Relaxed structures from a DFT study of Cu on Si's site at the Si core of the basal 90° Shockley partial in SiC (P63mc)

They can include metastable forms and reference structures, such as a clean host or a free molecule. Learned potentials proposed many of the starting structures, and made any amorphous part.

The defect in the dipole's cell (C448CuSi447, net moment 1 μB), relaxed in r2SCAN:
896
Lattice="19.5304 -20.1947 -1.4829 17.7455 20.1947 1.5496 0 0 12.3107" pbc="T T T"
C 7.013 -2.977 -0.085
Si 5.334 -2.251 -0.103
C 19.097 -17.969 -0.025
Si 20.896 -17.344 -0.03
C 15.687 -15.424 -0.004
C 20.979 -15.45 -0.008
Si 17.46 -14.8 -0.002
Si 22.773 -14.825 -0.003
C 17.499 -12.907 0.016
C 22.813 -12.92 0.021
Si 15.736 -12.274 0.019
Si 21.041 -12.283 0.02
Si 26.388 -12.316 0.044
C 10.429 -10.413 0.027
C 15.738 -10.395 0.035
C 21.055 -10.387 0.037
C 26.4 -10.398 0.049
Si 13.965 -9.778 0.036
Si 19.275 -9.756 0.04
Si 24.622 -9.745 0.045
C 8.651 -7.948 0.005
Si 10.424 -7.355 0.038
C 31.826 -5.329 0.036
Si 6.938 -4.85 -0.033
Si 28.194 -4.588 0.039
C 33.749 -2.818 0.006
C 28.194 -2.615 0.014
Si 31.987 -2.16 -0.001
C 13.945 -7.9 0.051
C 19.258 -7.859 0.057
C 24.622 -7.826 0.057
C 29.982 -7.839 0.056
Si 15.702 -7.257 0.059
Si 21.031 -7.223 0.059
Si 26.405 -7.174 0.057
C 10.417 -5.506 0.061
C 15.652 -5.374 0.081
C 20.983 -5.331 0.075
C 26.394 -5.247 0.066
Si 12.144 -4.818 0.083
Si 17.4 -4.724 0.082
Si 22.756 -4.678 0.075
C 12.088 -2.934 0.129
C 17.285 -2.833 0.102
C 22.653 -2.788 0.087
Si 15.488 -2.218 0.116
Si 20.816 -2.174 0.093
Si 26.248 -2.07 0.114
C 15.256 -0.333 0.142
C 20.586 -0.294 0.109
Si 18.779 0.326 0.111
Si 10.324 -2.407 0.154
Si 13.429 0.278 0.192
Si 24.049 0.378 0.152
C 25.854 -0.223 0.259
C 9.898 -0.574 0.45
C 8.31 -0.557 1.099
C 4.438 -2.872 1.448
Si 7.893 -2.39 1.441
C 2.926 -0.316 1.417
C 29.645 -0.199 1.369
Si 4.756 0.294 1.367
C 4.934 2.185 1.431
Si 6.775 2.768 1.438
Si 18.239 -17.332 1.518
C 23.653 -15.47 1.532
C 18.324 -15.441 1.534
Si 14.829 -14.777 1.538
Si 20.107 -14.81 1.536
Si 7.77 -7.347 1.538
C 7.783 -5.492 1.52
C 31.011 -2.767 1.544
Si 2.713 -2.211 1.454
Si 34.676 -2.188 1.538
Si 29.223 -2.058 1.52
C 34.88 -0.293 1.511
Si 36.681 0.334 1.513
Si 31.425 0.382 1.464
C 31.589 2.273 1.523
Si 33.36 2.882 1.529
Si 28.165 3.028 1.546
C 6.817 4.676 1.493
C 12.21 9.772 1.55
Si 10.434 10.429 1.544
Si 15.777 10.407 1.55
C 15.803 12.309 1.531
C 21.101 12.289 1.534
Si 17.587 12.933 1.528
Si 22.874 12.892 1.535
Si 12.249 12.964 1.532
C 17.647 14.826 1.508
C 22.911 14.768 1.511
Si 14.109 15.479 1.51
Si 19.437 15.454 1.502
C 19.555 17.352 1.472
Si 17.811 17.996 1.476
C 14.855 -12.895 1.555
C 20.15 -12.911 1.556
C 25.487 -12.946 1.575
Si 13.09 -12.272 1.558
Si 18.382 -12.281 1.558
Si 23.712 -12.293 1.566
C 13.089 -10.406 1.571
C 18.39 -10.392 1.575
C 23.727 -10.387 1.58
Si 11.314 -9.806 1.569
Si 16.616 -9.763 1.578
Si 21.945 -9.751 1.581
Si 27.293 -9.748 1.59
C 11.305 -7.944 1.578
C 16.593 -7.874 1.595
C 21.934 -7.847 1.596
C 27.3 -7.818 1.595
Si 13.058 -7.298 1.593
Si 18.358 -7.239 1.599
Si 23.713 -7.205 1.598
Si 29.086 -7.178 1.589
C 13.025 -5.424 1.617
C 18.304 -5.352 1.617
C 23.676 -5.307 1.613
C 29.103 -5.244 1.58
Si 9.546 -4.916 1.601
Si 14.759 -4.751 1.624
Si 20.065 -4.708 1.617
Si 30.934 -4.668 1.569
Si 25.455 -4.642 1.617
C 19.947 -2.816 1.63
C 25.364 -2.742 1.645
Si 18.135 -2.198 1.639
Si 23.497 -2.146 1.638
C 17.919 -0.314 1.65
C 10.509 2.084 1.646
C 15.936 2.203 1.641
C 21.244 2.237 1.631
C 26.429 2.395 1.633
Si 12.303 2.768 1.643
Si 17.698 2.839 1.628
Si 22.978 2.887 1.628
C 12.236 4.671 1.6
C 17.611 4.729 1.603
C 22.914 4.772 1.603
C 28.175 4.875 1.554
Si 8.625 5.285 1.559
Si 14.02 5.33 1.598
Si 19.374 5.37 1.598
Si 24.656 5.441 1.594
Si 29.946 5.454 1.551
C 8.635 7.217 1.553
C 13.992 7.238 1.575
C 19.337 7.264 1.578
C 24.64 7.31 1.578
C 29.953 7.322 1.566
Si 12.205 7.86 1.567
Si 17.557 7.882 1.574
Si 22.866 7.904 1.577
Si 28.179 7.924 1.569
C 17.551 9.773 1.555
C 22.857 9.775 1.561
Si 21.089 10.403 1.554
Si 26.399 10.385 1.566
C 9.56 -3.086 1.665
C 14.658 -2.859 1.654
Si 12.873 -2.26 1.677
C 23.229 -0.27 1.685
Si 16.108 0.309 1.67
Si 21.423 0.343 1.651
C 12.579 -0.378 1.758
Si 10.707 0.185 1.889
Si 26.629 0.548 1.856
Si 7.492 0.208 2.747
Si 28.827 0.546 2.847
C 5.618 -0.358 2.877
Si 20.894 -17.345 3.05
Si 6.938 -4.85 3.045
C 7.013 -2.977 2.993
Si 5.334 -2.251 2.975
C 32.236 -0.267 3.018
Si 2.068 0.323 2.967
Si 34.031 0.347 3.046
C 7.683 2.105 2.967
C 2.234 2.214 2.988
Si 4.051 2.827 2.979
Si 5.927 5.332 3.034
C 20.291 14.811 3.046
Si 22.072 15.426 3.041
Si 16.783 15.465 3.045
C 16.9 17.363 3.022
C 19.093 -17.97 3.055
C 20.978 -15.45 3.071
C 15.682 -15.428 3.074
Si 17.456 -14.802 3.076
Si 22.772 -14.826 3.075
C 17.497 -12.908 3.094
C 22.813 -12.92 3.1
Si 15.734 -12.277 3.097
Si 21.04 -12.285 3.099
Si 26.388 -12.315 3.121
C 10.429 -10.417 3.105
C 15.737 -10.398 3.113
C 21.054 -10.389 3.116
C 26.401 -10.397 3.126
Si 13.964 -9.78 3.114
Si 19.274 -9.758 3.118
Si 24.621 -9.746 3.123
C 8.651 -7.949 3.083
C 13.945 -7.901 3.13
C 19.255 -7.862 3.135
C 24.62 -7.829 3.135
C 29.978 -7.832 3.128
Si 10.424 -7.355 3.116
Si 15.702 -7.258 3.137
Si 21.027 -7.227 3.138
Si 26.404 -7.178 3.137
C 10.417 -5.507 3.139
C 26.391 -5.258 3.148
C 31.82 -5.324 3.109
Si 28.186 -4.581 3.113
C 33.74 -2.815 3.08
C 28.176 -2.606 3.085
Si 31.973 -2.156 3.071
C 34.2 2.238 3.066
C 29.002 2.394 3.065
Si 9.544 2.691 3.137
Si 30.762 2.942 3.065
C 9.526 4.625 3.116
C 14.934 4.71 3.143
C 20.269 4.745 3.14
C 25.539 4.84 3.133
C 30.808 4.815 3.085
Si 11.319 5.294 3.13
Si 16.707 5.354 3.138
Si 22.022 5.393 3.134
Si 27.295 5.471 3.1
C 11.31 7.217 3.108
C 16.67 7.253 3.116
C 21.992 7.278 3.117
C 27.293 7.33 3.106
Si 9.53 7.862 3.093
Si 14.885 7.871 3.111
Si 20.217 7.89 3.114
Si 25.518 7.919 3.113
C 9.538 9.784 3.082
C 14.884 9.77 3.092
C 20.207 9.773 3.096
C 25.512 9.779 3.106
Si 13.108 10.411 3.086
Si 18.438 10.407 3.091
Si 23.739 10.393 3.097
C 13.133 12.322 3.072
C 18.459 12.302 3.07
C 23.742 12.265 3.079
Si 14.924 12.941 3.068
Si 20.236 12.922 3.068
C 14.983 14.837 3.051
C 15.652 -5.374 3.159
C 20.975 -5.336 3.154
Si 12.144 -4.818 3.16
Si 17.401 -4.725 3.16
Si 22.745 -4.69 3.155
C 12.088 -2.933 3.207
C 17.287 -2.832 3.18
C 22.626 -2.8 3.172
Si 10.324 -2.407 3.232
Si 15.489 -2.218 3.194
Si 20.798 -2.182 3.174
Si 26.229 -2.072 3.191
C 15.257 -0.333 3.22
C 20.563 -0.3 3.181
Si 18.764 0.325 3.185
Si 24.036 0.379 3.221
C 13.244 2.17 3.194
C 18.598 2.219 3.17
C 23.858 2.272 3.17
Si 15.018 2.818 3.176
Si 20.347 2.858 3.161
Si 25.559 2.98 3.162
C 25.833 -0.215 3.346
Si 13.43 0.278 3.27
C 9.899 -0.573 3.528
C 8.311 -0.557 4.177
C 29.603 -0.202 4.433
Si 4.757 0.294 4.445
C 4.438 -2.873 4.526
Si 7.893 -2.39 4.518
Si 2.714 -2.212 4.532
C 2.928 -0.316 4.495
Si 31.39 0.381 4.537
C 4.934 2.185 4.509
Si 6.775 2.768 4.516
C 17.999 19.893 4.536
Si 18.23 -17.335 4.597
C 23.653 -15.471 4.61
C 18.319 -15.443 4.613
Si 14.822 -14.783 4.615
Si 20.103 -14.812 4.614
C 14.852 -12.9 4.632
C 20.148 -12.912 4.634
Si 13.087 -12.278 4.636
Si 18.38 -12.283 4.637
Si 23.712 -12.294 4.644
C 13.088 -10.41 4.65
Si 11.315 -9.807 4.646
Si 7.77 -7.348 4.615
C 7.783 -5.492 4.598
Si 30.929 -4.668 4.643
C 31 -2.767 4.617
Si 34.668 -2.187 4.614
Si 29.21 -2.062 4.591
C 34.86 -0.292 4.596
Si 36.671 0.334 4.595
C 31.574 2.269 4.599
Si 33.349 2.879 4.606
Si 28.154 3.019 4.617
C 6.817 4.676 4.571
C 28.172 4.866 4.629
Si 8.625 5.285 4.637
Si 29.942 5.448 4.627
C 8.635 7.216 4.631
C 29.952 7.317 4.643
Si 12.204 7.861 4.645
Si 28.178 7.92 4.647
C 12.208 9.774 4.627
C 17.551 9.773 4.633
C 22.857 9.774 4.638
Si 10.432 10.433 4.62
Si 15.778 10.406 4.628
Si 21.089 10.403 4.632
Si 26.399 10.383 4.644
C 15.804 12.309 4.609
C 21.102 12.289 4.611
Si 17.587 12.933 4.606
Si 22.874 12.891 4.612
Si 12.247 12.968 4.607
C 17.648 14.826 4.587
C 22.911 14.767 4.589
Si 14.105 15.481 4.585
Si 19.438 15.455 4.58
C 19.555 17.352 4.551
Si 17.812 17.997 4.555
C 25.487 -12.946 4.653
C 18.39 -10.394 4.654
C 23.727 -10.388 4.658
Si 16.615 -9.765 4.656
Si 21.944 -9.752 4.659
Si 27.293 -9.749 4.669
C 11.306 -7.945 4.655
C 16.593 -7.875 4.673
C 21.933 -7.848 4.674
C 27.3 -7.82 4.674
Si 13.058 -7.298 4.67
Si 18.358 -7.24 4.677
Si 23.712 -7.207 4.677
Si 29.085 -7.178 4.664
C 13.025 -5.424 4.695
C 18.304 -5.352 4.696
C 23.673 -5.308 4.692
C 29.099 -5.244 4.653
Si 9.546 -4.916 4.679
Si 14.759 -4.751 4.702
Si 20.064 -4.708 4.699
Si 25.451 -4.647 4.694
C 9.56 -3.086 4.742
C 14.658 -2.859 4.732
C 19.947 -2.815 4.718
C 25.353 -2.748 4.722
Si 18.135 -2.197 4.721
Si 23.484 -2.152 4.712
C 17.921 -0.313 4.732
C 23.176 -0.279 4.704
Si 21.394 0.345 4.718
C 10.509 2.084 4.724
C 15.936 2.203 4.72
C 21.235 2.238 4.702
C 26.413 2.402 4.705
Si 12.304 2.768 4.721
Si 17.697 2.84 4.706
Si 22.968 2.892 4.694
C 12.236 4.671 4.678
C 17.611 4.729 4.681
C 22.911 4.775 4.675
Si 14.02 5.33 4.676
Si 19.374 5.371 4.675
Si 24.654 5.442 4.667
C 13.992 7.238 4.653
C 19.337 7.263 4.656
C 24.64 7.309 4.655
Si 17.557 7.882 4.652
Si 22.866 7.904 4.652
Si 12.873 -2.26 4.755
C 12.58 -0.378 4.837
Si 16.108 0.31 4.75
Si 26.594 0.558 4.931
Si 10.707 0.185 4.967
Si 7.492 0.208 5.825
Si 28.767 0.534 5.917
C 5.619 -0.358 5.955
Si 2.068 0.322 6.043
C 7.683 2.105 6.045
C 19.093 -17.971 6.13
Si 20.894 -17.345 6.126
C 20.978 -15.451 6.148
Si 6.938 -4.85 6.122
C 7.013 -2.977 6.07
Si 5.335 -2.252 6.053
Si 31.961 -2.159 6.146
C 32.177 -0.266 6.11
Si 34.002 0.347 6.131
C 2.235 2.214 6.065
C 34.184 2.235 6.146
C 28.985 2.375 6.138
Si 4.051 2.827 6.056
Si 30.744 2.933 6.14
Si 5.927 5.332 6.111
C 13.132 12.324 6.147
C 18.46 12.302 6.148
Si 14.924 12.942 6.144
Si 20.236 12.922 6.146
C 14.98 14.839 6.127
C 20.292 14.811 6.124
Si 22.073 15.425 6.119
Si 16.781 15.466 6.121
C 16.895 17.365 6.099
C 15.673 -15.434 6.152
Si 17.451 -14.806 6.154
Si 22.772 -14.826 6.153
C 17.494 -12.911 6.172
C 22.813 -12.92 6.177
Si 15.731 -12.282 6.175
Si 21.04 -12.284 6.177
Si 26.388 -12.316 6.199
C 10.43 -10.417 6.181
C 15.736 -10.4 6.191
C 21.055 -10.388 6.194
C 26.4 -10.398 6.204
Si 13.964 -9.781 6.191
Si 19.275 -9.757 6.196
Si 24.621 -9.746 6.201
C 8.651 -7.95 6.16
C 13.945 -7.902 6.207
C 19.257 -7.86 6.213
C 24.621 -7.828 6.214
C 29.981 -7.839 6.2
Si 10.424 -7.356 6.193
Si 15.701 -7.258 6.215
Si 21.03 -7.224 6.216
Si 26.404 -7.179 6.217
C 10.417 -5.507 6.216
C 15.652 -5.374 6.237
C 20.981 -5.332 6.234
C 26.39 -5.254 6.228
C 31.82 -5.324 6.183
Si 12.144 -4.818 6.238
Si 17.401 -4.724 6.239
Si 22.753 -4.684 6.239
Si 28.185 -4.59 6.189
C 33.733 -2.811 6.156
C 28.17 -2.616 6.16
Si 23.962 0.372 6.229
C 18.6 2.22 6.249
C 23.84 2.272 6.23
Si 9.544 2.691 6.215
Si 20.349 2.858 6.241
Si 25.538 2.99 6.225
C 9.526 4.625 6.194
C 14.934 4.71 6.221
C 20.27 4.746 6.217
C 25.533 4.842 6.21
C 30.799 4.806 6.162
Si 11.319 5.294 6.208
Si 16.708 5.354 6.216
Si 22.021 5.399 6.209
Si 27.295 5.456 6.181
C 11.31 7.217 6.186
C 16.671 7.253 6.194
C 21.992 7.281 6.193
C 27.294 7.319 6.186
Si 9.53 7.861 6.17
Si 14.885 7.871 6.189
Si 20.216 7.891 6.191
Si 25.519 7.915 6.192
C 9.538 9.783 6.158
C 14.884 9.771 6.169
C 20.207 9.774 6.174
C 25.513 9.776 6.183
Si 13.107 10.412 6.163
Si 18.438 10.407 6.168
Si 23.739 10.39 6.175
C 23.742 12.263 6.156
C 12.088 -2.934 6.284
C 17.286 -2.832 6.26
C 22.644 -2.79 6.263
Si 10.324 -2.407 6.31
Si 15.488 -2.217 6.273
Si 20.808 -2.176 6.261
Si 26.22 -2.076 6.259
C 15.258 -0.333 6.3
C 20.572 -0.294 6.268
Si 13.43 0.278 6.348
Si 18.768 0.327 6.27
C 13.245 2.17 6.272
Si 15.019 2.818 6.255
C 25.739 -0.232 6.367
C 9.899 -0.574 6.605
C 8.311 -0.557 7.254
Si 4.758 0.294 7.522
C 4.438 -2.873 7.604
Si 7.893 -2.39 7.596
Si 2.714 -2.212 7.609
C 2.929 -0.316 7.571
C 29.437 -0.2 7.567
Si 31.324 0.384 7.636
C 4.934 2.185 7.586
Si 6.775 2.768 7.593
C 6.817 4.676 7.648
C 19.555 17.352 7.628
Si 17.81 17.996 7.631
C 18.001 19.892 7.61
Si 18.233 -17.335 7.67
C 23.653 -15.471 7.687
C 18.32 -15.443 7.688
Si 14.814 -14.793 7.694
Si 20.104 -14.812 7.69
C 14.847 -12.906 7.71
C 20.149 -12.912 7.711
C 25.487 -12.946 7.73
Si 13.086 -12.278 7.712
Si 18.38 -12.282 7.713
Si 23.712 -12.293 7.721
C 13.087 -10.41 7.725
C 18.39 -10.393 7.731
C 23.728 -10.387 7.736
Si 11.314 -9.807 7.723
Si 16.615 -9.764 7.732
Si 27.294 -9.752 7.746
Si 21.947 -9.748 7.736
C 11.305 -7.945 7.732
C 27.302 -7.825 7.75
Si 7.77 -7.348 7.693
Si 13.058 -7.298 7.747
Si 29.09 -7.191 7.736
C 7.783 -5.492 7.676
C 29.111 -5.27 7.719
Si 30.932 -4.673 7.718
C 31.003 -2.765 7.69
Si 34.668 -2.188 7.689
Si 29.205 -2.096 7.674
C 23.187 -0.288 7.724
C 34.865 -0.294 7.662
Si 36.673 0.333 7.666
C 31.546 2.263 7.681
Si 33.334 2.873 7.686
Si 28.139 2.96 7.701
C 22.91 4.788 7.747
C 28.162 4.825 7.713
Si 8.625 5.285 7.714
Si 29.931 5.429 7.706
C 8.635 7.217 7.708
C 13.992 7.237 7.731
C 19.338 7.263 7.734
C 24.641 7.31 7.734
C 29.947 7.304 7.721
Si 12.205 7.86 7.722
Si 17.558 7.882 7.73
Si 22.866 7.902 7.731
Si 28.178 7.92 7.723
C 12.209 9.772 7.704
C 17.551 9.773 7.71
C 22.857 9.773 7.716
Si 10.433 10.429 7.695
Si 15.778 10.407 7.705
Si 21.089 10.402 7.71
Si 26.399 10.382 7.721
C 15.803 12.309 7.686
C 21.102 12.288 7.689
Si 17.587 12.933 7.683
Si 22.874 12.891 7.69
Si 12.247 12.967 7.682
C 17.647 14.826 7.663
C 22.911 14.767 7.667
Si 14.102 15.483 7.661
Si 19.437 15.454 7.657
C 16.594 -7.874 7.75
C 21.938 -7.842 7.752
Si 18.359 -7.238 7.755
Si 23.719 -7.198 7.756
C 13.024 -5.424 7.773
C 18.305 -5.35 7.774
C 23.688 -5.292 7.773
Si 9.546 -4.916 7.756
Si 14.759 -4.751 7.78
Si 20.066 -4.705 7.777
Si 25.475 -4.628 7.786
C 9.56 -3.086 7.82
C 14.657 -2.859 7.81
C 19.948 -2.812 7.796
C 25.419 -2.703 7.838
Si 12.873 -2.26 7.833
Si 18.136 -2.196 7.8
Si 23.526 -2.13 7.816
C 17.925 -0.312 7.814
Si 16.111 0.31 7.83
Si 21.419 0.355 7.819
C 10.509 2.084 7.801
C 15.938 2.203 7.798
C 21.241 2.243 7.783
C 26.384 2.375 7.774
Si 12.304 2.768 7.799
Si 17.701 2.84 7.787
Si 22.971 2.904 7.77
C 12.236 4.671 7.756
C 17.613 4.729 7.759
Si 14.02 5.33 7.754
Si 19.377 5.37 7.755
Si 24.656 5.442 7.751
C 12.58 -0.378 7.914
Si 10.707 0.185 8.044
Si 26.014 0.597 7.987
Si 7.492 0.208 8.902
C 5.619 -0.358 9.032
C 7.013 -2.977 9.148
Si 5.335 -2.252 9.13
Si 2.069 0.322 9.119
C 7.683 2.105 9.122
C 2.235 2.214 9.141
Si 4.051 2.827 9.133
C 19.095 -17.97 9.206
Si 20.895 -17.345 9.202
C 20.979 -15.45 9.225
C 15.68 -15.429 9.228
Si 17.456 -14.803 9.23
Si 22.772 -14.826 9.23
C 17.496 -12.909 9.248
C 8.651 -7.949 9.238
Si 6.938 -4.85 9.2
C 33.738 -2.815 9.234
Si 31.969 -2.162 9.225
C 32.207 -0.27 9.161
Si 34.016 0.345 9.193
Si 28.733 0.431 9.171
C 34.189 2.234 9.217
C 28.935 2.306 9.243
Si 30.718 2.903 9.23
C 30.784 4.785 9.244
Si 5.927 5.332 9.189
Si 9.531 7.861 9.248
C 9.539 9.783 9.235
C 14.884 9.771 9.247
Si 13.107 10.411 9.24
Si 18.439 10.406 9.246
C 13.131 12.323 9.224
C 18.459 12.302 9.225
C 23.742 12.263 9.234
Si 14.923 12.942 9.221
Si 20.236 12.922 9.223
C 14.979 14.84 9.203
C 20.291 14.811 9.201
Si 22.073 15.425 9.197
Si 16.781 15.466 9.198
C 16.894 17.364 9.175
C 22.813 -12.92 9.255
Si 15.733 -12.279 9.25
Si 21.041 -12.283 9.254
Si 26.388 -12.316 9.277
C 10.43 -10.415 9.259
C 15.737 -10.398 9.266
C 21.055 -10.386 9.271
C 26.401 -10.398 9.282
Si 13.964 -9.78 9.267
Si 19.276 -9.756 9.273
Si 24.622 -9.745 9.279
C 13.945 -7.901 9.284
C 19.259 -7.858 9.29
C 24.624 -7.827 9.291
C 29.98 -7.837 9.283
Si 10.424 -7.355 9.271
Si 15.702 -7.257 9.292
Si 21.033 -7.22 9.293
Si 26.409 -7.182 9.293
C 10.416 -5.507 9.294
C 15.652 -5.374 9.314
C 20.985 -5.328 9.31
C 26.412 -5.263 9.304
C 31.821 -5.326 9.261
Si 12.144 -4.818 9.315
Si 17.401 -4.724 9.316
Si 22.755 -4.671 9.316
Si 28.231 -4.638 9.273
C 17.285 -2.832 9.337
C 22.646 -2.779 9.336
C 28.284 -2.73 9.252
Si 20.814 -2.171 9.334
Si 26.471 -2.098 9.342
Cu 24.04 0.425 9.322
C 13.245 2.17 9.35
C 18.606 2.22 9.328
C 23.843 2.412 9.322
Si 9.544 2.691 9.292
Si 15.02 2.818 9.332
Si 20.357 2.858 9.324
Si 25.558 2.997 9.34
C 9.526 4.625 9.271
C 14.935 4.71 9.298
C 20.273 4.745 9.298
C 25.548 4.855 9.294
Si 11.319 5.294 9.285
Si 16.709 5.354 9.294
Si 22.026 5.392 9.294
Si 27.302 5.467 9.257
C 11.31 7.217 9.263
C 16.671 7.253 9.272
C 21.994 7.278 9.274
C 27.297 7.327 9.26
Si 14.885 7.871 9.267
Si 20.218 7.889 9.27
Si 25.52 7.917 9.269
C 20.208 9.773 9.251
C 25.513 9.777 9.262
Si 23.739 10.39 9.253
C 12.088 -2.934 9.362
Si 10.324 -2.407 9.387
Si 15.488 -2.217 9.35
C 15.258 -0.333 9.377
C 20.589 -0.291 9.354
C 26.849 -0.209 9.419
Si 13.43 0.278 9.426
Si 18.781 0.328 9.351
C 9.898 -0.574 9.683
C 8.31 -0.557 10.332
C 2.928 -0.316 10.649
C 29.646 -0.234 10.644
Si 4.757 0.294 10.6
Si 18.239 -17.332 10.748
C 4.438 -2.873 10.681
Si 7.893 -2.39 10.673
Si 2.714 -2.212 10.686
C 34.871 -0.293 10.735
Si 36.677 0.333 10.741
Si 31.415 0.372 10.711
C 4.934 2.185 10.664
Si 6.775 2.768 10.671
C 6.817 4.676 10.726
C 17.647 14.826 10.74
C 22.911 14.767 10.744
Si 14.104 15.481 10.74
Si 19.437 15.454 10.735
C 19.555 17.351 10.705
Si 17.811 17.996 10.708
C 18.001 19.892 10.684
C 23.653 -15.47 10.765
C 18.323 -15.441 10.765
Si 14.833 -14.773 10.772
Si 20.106 -14.81 10.768
C 14.857 -12.892 10.789
C 20.15 -12.911 10.788
C 25.487 -12.945 10.808
Si 13.091 -12.272 10.79
Si 18.382 -12.281 10.79
Si 23.712 -12.293 10.799
C 13.089 -10.406 10.803
C 18.391 -10.392 10.807
C 23.728 -10.387 10.813
Si 11.315 -9.805 10.801
Si 16.616 -9.764 10.809
Si 27.294 -9.751 10.825
Si 21.947 -9.748 10.813
C 11.305 -7.944 10.81
C 16.594 -7.874 10.827
C 21.939 -7.841 10.829
C 27.303 -7.824 10.83
Si 7.77 -7.347 10.771
Si 13.058 -7.297 10.825
Si 18.359 -7.238 10.831
Si 23.72 -7.196 10.831
Si 29.092 -7.191 10.828
C 7.783 -5.492 10.753
C 23.691 -5.29 10.844
C 29.117 -5.271 10.824
Si 9.546 -4.916 10.834
Si 30.943 -4.682 10.806
Si 25.475 -4.617 10.837
C 31.033 -2.784 10.786
C 25.426 -2.686 10.84
Si 34.672 -2.188 10.768
Si 29.256 -2.1 10.773
C 31.572 2.264 10.756
Si 33.348 2.877 10.759
Si 28.154 3.021 10.797
C 12.236 4.671 10.833
C 17.613 4.729 10.837
C 22.913 4.785 10.843
C 28.174 4.867 10.789
Si 8.625 5.285 10.792
Si 14.02 5.33 10.831
Si 19.377 5.37 10.833
Si 24.657 5.443 10.831
Si 29.942 5.447 10.788
C 8.635 7.217 10.786
C 13.992 7.238 10.808
C 19.338 7.263 10.812
C 24.642 7.311 10.812
C 29.952 7.317 10.8
Si 12.205 7.86 10.8
Si 17.558 7.882 10.808
Si 22.866 7.902 10.81
Si 28.18 7.923 10.801
C 12.209 9.772 10.782
C 17.551 9.773 10.788
C 22.857 9.774 10.794
Si 10.433 10.43 10.775
Si 15.778 10.407 10.782
Si 21.089 10.402 10.787
Si 26.399 10.384 10.799
C 15.802 12.309 10.763
C 21.102 12.288 10.767
Si 17.586 12.933 10.761
Si 22.874 12.891 10.768
Si 12.247 12.965 10.76
C 13.024 -5.424 10.85
C 18.305 -5.351 10.85
Si 14.758 -4.751 10.857
Si 20.066 -4.704 10.852
C 9.56 -3.086 10.898
C 14.656 -2.859 10.887
C 19.949 -2.813 10.868
Si 12.872 -2.26 10.91
Si 18.137 -2.197 10.875
Si 23.533 -2.101 10.854
C 17.925 -0.313 10.888
Si 16.111 0.31 10.905
Si 21.465 0.348 10.886
C 10.509 2.084 10.879
C 15.938 2.203 10.875
C 21.246 2.239 10.867
C 26.419 2.395 10.882
Si 12.303 2.768 10.876
Si 17.701 2.839 10.863
Si 22.976 2.892 10.874
C 12.579 -0.378 10.991
C 23.242 -0.261 10.959
Si 10.707 0.185 11.122
Si 26.725 0.582 11.159
Si 7.492 0.208 11.98
C 5.618 -0.358 12.11
Si 28.87 0.565 12.136
C 32.25 -0.272 12.25
Si 2.069 0.323 12.197
C 7.683 2.105 12.2
C 2.235 2.214 12.219
Si 4.051 2.827 12.211
Si 34.039 0.346 12.277
C 34.199 2.237 12.295
C 29.026 2.416 12.31
Si 30.774 2.953 12.305
C 9.526 4.625 12.349
C 30.815 4.823 12.32
Si 5.927 5.332 12.266
Si 27.295 5.471 12.335
C 11.311 7.217 12.341
C 16.671 7.253 12.349
C 27.293 7.33 12.339
Si 9.531 7.861 12.326
Si 14.885 7.871 12.344
Si 20.217 7.891 12.348
Si 25.518 7.92 12.347
C 9.539 9.783 12.315
C 14.884 9.771 12.325
C 20.207 9.774 12.329
C 25.512 9.779 12.339
Si 13.107 10.411 12.319
Si 18.438 10.407 12.323
Si 23.738 10.392 12.331
C 13.131 12.323 12.303
C 18.459 12.302 12.303
C 23.742 12.264 12.312
Si 14.923 12.942 12.3
Si 20.236 12.922 12.301
C 14.981 14.838 12.282
C 20.291 14.811 12.279
Si 22.072 15.425 12.274
Si 16.782 15.465 12.276
C 16.897 17.363 12.253
C 13.244 2.17 12.427
C 18.603 2.219 12.405
C 23.86 2.273 12.414
Si 9.544 2.691 12.37
Si 15.019 2.818 12.409
Si 20.354 2.856 12.398
Si 25.555 2.981 12.411
C 14.934 4.71 12.376
C 20.271 4.745 12.376
C 25.54 4.841 12.37
Si 11.319 5.294 12.363
Si 16.708 5.355 12.371
Si 22.022 5.395 12.375
C 21.992 7.28 12.353
C 18.001 19.893 13.763
